Simulation summary

Calculations on a bromine-for-selenium substitution in a sheet of Sb2SeTe2 (with 25% bromine and +0.75% equibiaxial strain in the sheet plane) with LAK (remark: doubtful: the moment doesn't fit the electron count, so bands are partly filled on this k-mesh) yield a net spin moment of the cell of 0.793 μB and a largest spin moment on one atom of 0.066 μB.
With DFT-PBE, we obtain for a neutral lithium interstitial defect in Al2SbAs (space group No. 115) (supercell of 32 atoms) (remark: doubtful) a net spin moment of the cell of 0.416 μB and a largest spin moment on one atom of 0.008 μB.
With r²SCAN+rVV10, we obtain for a sulfur-for-chlorine substitution in YBi2O4Cl (space group No. 123) (1-in-4 replacement) a net spin moment of the cell of 1 μB and a largest spin moment on one atom of 0.357 μB.
Calculations on an iron-for-zirconium substitution in BaSrZrTiO6 (space group No. 216) (1-in-4 replacement) with DFT-PBE yield a net spin moment of the cell of 4 μB and a largest spin moment on one atom of 3.087 μB.
Calculations on neutral magnesium on the zirconium site in Mg2Zr3O8 (space group No. 186) (supercell of 26 atoms) with rSCAN yield a net spin moment of the cell of 2 μB and a largest spin moment on one atom of 0.673 μB.
Calculations on a neutral P vacancy in MgTi2P2O10 (space group P21/c) (30-atom cell) with PBE+U yield a net spin moment of the cell of 1 μB and a largest spin moment on one atom of 0.453 μB.
Calculations on a neutral Ga vacancy in alpha-Ga2O3 (space group R-3c) (40-atom cell) with RPBE yield a net spin moment of the cell of 3 μB and a largest spin moment on one atom of 0.283 μB.
Calculations on a nitrogen-for-oxygen substitution (site 2 of 8) in CdZnO2 (space group No. 156) (N doping level: 4.17%) with DFT-PBEsol (remark: doubtful: the moment doesn't fit the electron count, so bands are partly filled on this k-mesh) yield a net spin moment of the cell of 0.879 μB and a largest spin moment on one atom of 0.260 μB.
Calculations on a neutral missing magnesium atom in MgVCrO4 (space group No. 74) (supercell of 28 atoms) with optB88-vdW yield a net spin moment of the cell of 6 μB and a largest spin moment on one atom of 2.667 μB.
With DFT-r2SCAN, we obtain for an aluminum-for-silicon substitution (site 1 of 5) in GeSi5N8 (space group No. 6) (Al doping level: 20%) a net spin moment of the cell of 0.946 μB and a largest spin moment on one atom of 0.215 μB.
Calculations on a neutral Mo-on-S antisite in MoSSe (space group P-6m2) (under +2% of biaxial strain in the (0001) plane, 24-atom cell) with rSCAN yield a net spin moment of the cell of 2 μB and a largest spin moment on one atom of 2.046 μB.
With DFT-PBE, we obtain for a neutral missing fluorine atom in scheelite-type CaZnF4 (supercell of 24 atoms) a net spin moment of the cell of 1 μB and a largest spin moment on one atom of 0.105 μB.
With DFT-r2SCAN, we obtain for a neutral missing germanium atom (site 2 of 2) in Ge3N4 (space group No. 159) (supercell of 28 atoms) a net spin moment of the cell of 4 μB and a largest spin moment on one atom of 0.692 μB.
Calculations on a bismuth-for-tin substitution (site 3 of 3) in Sn3SSe5 (space group No. 156) (1-in-12 replacement) with DFT-r2SCAN (remark: doubtful: the moment doesn't fit the electron count, so bands are partly filled on this k-mesh) yield a net spin moment of the cell of 0.556 μB and a largest spin moment on one atom of 0.044 μB.
Calculations on a neutral missing fluorine atom (site 2 of 5) in Sr3CaHF7 (space group No. 38) (supercell of 24 atoms) with DFT-PBEsol yield a net spin moment of the cell of 1 μB and a largest spin moment on one atom of 0.041 μB.
Calculations on a germanium-for-gallium substitution in InGaSSe (space group No. 187) (1-in-8 replacement) with PBE+D3(BJ) (remark: doubtful: the moment doesn't fit the electron count, so bands are partly filled on this k-mesh) yield a net spin moment of the cell of 0.556 μB and a largest spin moment on one atom of 0.068 μB.
Calculations on a carbon-for-nitrogen substitution in AlN (1-in-18 replacement) with rSCAN yield a net spin moment of the cell of 1 μB and a largest spin moment on one atom of 0.312 μB.
With DFT-PBEsol, we obtain for an yttrium-for-zirconium substitution (site 1 of 2) in Zr2GeSiO8 (space group No. 82) (1-in-4 replacement) (remark: doubtful) a net spin moment of the cell of 0.003 μB and a largest spin moment on one atom of 0.002 μB.
Calculations on a niobium-for-zirconium substitution in ZrO2 (space group No. 137) (25% Nb doping, -0.5% biaxial strain in the (001) plane) with TASK yield a net spin moment of the cell of 1 μB and a largest spin moment on one atom of 0.800 μB.
Calculations on a neutral missing tin atom in ZnSnN2 (space group No. 160) (supercell of 28 atoms) with RPBE (remark: doubtful: the moment doesn't fit the electron count, so bands are partly filled on this k-mesh) yield a net spin moment of the cell of 1.699 μB and a largest spin moment on one atom of 1.073 μB.
Calculations on a neutral missing silicon atom (site 2 of 2) in GeSi2N4 (space group No. 11) (supercell of 28 atoms) with PBE+D3(BJ) (remark: doubtful) yield a net spin moment of the cell of 4 μB.
With DFT-PBEsol, we obtain for a nitrogen-for-silicon substitution in Si3C5 (space group No. 215) (1-in-12 replacement) (remark: doubtful) a net spin moment of the cell of 0.184 μB and a largest spin moment on one atom of 0.012 μB.
With DFT-PBEsol, we obtain for a neutral nitrogen self-interstitial in alpha-RbC2N3 (supercell of 24 atoms) a net spin moment of the cell of 1 μB and a largest spin moment on one atom of 0.233 μB.
With DFT-PBEsol, we obtain for a neutral missing silicon atom (site 1 of 2) in GeSi3O8 (space group No. 65) (supercell of 24 atoms) (remark: doubtful: the moment doesn't fit the electron count, so bands are partly filled on this k-mesh) a net spin moment of the cell of 3.657 μB and a largest spin moment on one atom of 0.444 μB.
Calculations on a germanium-for-aluminum substitution (site 2 of 2) in gamma-AlH3 (Ge doping level: 8.33%) with PBE0 (remark: doubtful) yield a net spin moment of the cell of 0.250 μB and a largest spin moment on one atom of 0.052 μB.
With DFT-PBEsol, we obtain for a bismuth-for-titanium substitution in TiSi2O6 (space group No. 21) (1-in-4 replacement) a net spin moment of the cell of 1 μB and a largest spin moment on one atom of 0.191 μB.
With DFT-PBEsol, we obtain for In substituting for Si in willemite-II Si3N4 (space group I-43d) (8.33% In) a net spin moment of the cell of 0.999 μB and a largest spin moment on one atom of 0.079 μB.
Calculations on a tungsten-for-tantalum substitution (site 1 of 2) in LaYTa2O8 (space group No. 3) (1-in-4 replacement) with DFT-PBE yield a net spin moment of the cell of 1 μB and a largest spin moment on one atom of 0.664 μB.
With RPBE, we obtain for a tellurium-for-antimony substitution in Na2Mg2SbAs (space group No. 51) (1-in-4 replacement) (remark: doubtful: the moment doesn't fit the electron count, so bands are partly filled on this k-mesh) a net spin moment of the cell of 0.555 μB and a largest spin moment on one atom of 0.011 μB.
Calculations on a neutral Sb vacancy (site 1 of 2) in In2PSb (space group R3m) (32-atom cell) with r²SCAN+rVV10 (remark: doubtful) yield a net spin moment of the cell of 0.333 μB and a largest spin moment on one atom of 0.035 μB.
Calculations on a neutral missing nickel atom in NiCu (space group No. 129) (supercell of 32 atoms) with DFT-PBEsol (remark: doubtful) yield a net spin moment of the cell of 5.878 μB.
With rSCAN, we obtain for Ir substituting for Pd in Na2PdC2 (space group P-3m1) (1 in 6) (remark: doubtful) a net spin moment of the cell of 1 μB and a largest spin moment on one atom of 0.609 μB.